Within r2SCAN meta-GGA, La2IrCu [Amm2] is found to have a bulk modulus B0 of 73 GPa.

ZnRhW [No. 129] was studied in r2SCAN meta-GGA, where its ε2^inter(3 eV) equals 20 and its ε2^inter(5 eV) equals 14.

Within HSE06 hybrid DFT, Am2ZnRaS5 [No. 140] is found to have a calculated minimum direct band gap of 1.30 eV.

Sn3Pt4NiCa2 [No. 115] was studied in r2SCAN meta-GGA, where its ρλ figure of merit along the worst transport axis equals 34.6 ×10⁻¹⁶ Ω m².

SnGa4In3Ba2 [No. 115] was studied in r2SCAN meta-GGA, where its Sn 5p PDOS at EF (states/eV/Sn atom) equals 0.23.

cadmium metagermanate ilmenite was studied in r2SCAN meta-GGA, where its Vzz(O) equals -7.03 ×10²¹ V/m², its oxygen electric field gradient (EFG) asymmetry parameter equals 0.57, its magnitude of the O quadrupole coupling constant equals 4.35 MHz and its position of the highest-frequency peak in the oxygen NQR spectrum equals 1.24 MHz.

Within r2SCAN meta-GGA, MgIr4Zn2Ge [P4/mmm] is found to have a calculated SOC-corrected band gap of 0.00 eV.

Within r2SCAN meta-GGA, In2GeF6 [No. 164] is found to have a Ge–F nearest-neighbor distance of 1.81 Å and an In–F nearest-neighbor distance of 2.95 Å.

Within r2SCAN meta-GGA, Ga2Ca [No. 74] is found to have a σ_abs/V for a small spherical nanoparticle in water at λ = 400–700 nm of 9.7 μm²/μm³ and a σ_abs/V for a small spherical nanoparticle in water at λ = 700–1350 nm of 4.1 μm²/μm³.

Sr3Rh2Ga [Pnma] was studied in r2SCAN meta-GGA, where its Rh–Ga nearest-neighbor distance equals 2.45 Å and its Sr–Rh nearest-neighbor distance equals 3.04 Å.

Within r2SCAN meta-GGA, Mo3WV3 [No. 11] is found to have a mean V Bader volume of 11.0 Å3, a mean W Bader volume of 19.4 Å3 and a mean Mo Bader volume of 16.5 Å3.

Within r2SCAN meta-GGA, CaLaPd5Sn2 [P4/mmm] is found to have a Drude plasma energy ħΩ_p of 4.30 eV, an rms band velocity at the Fermi level of 6.02 ×10⁵ m/s, a ρλ of 16.9 ×10⁻¹⁶ Ω m², a minimum plasma energy ħω_p of 3.57 eV, a largest principal value of ωp of 4.62 eV and a ρλ product along the best axis of 14.5 ×10⁻¹⁶ Ω m².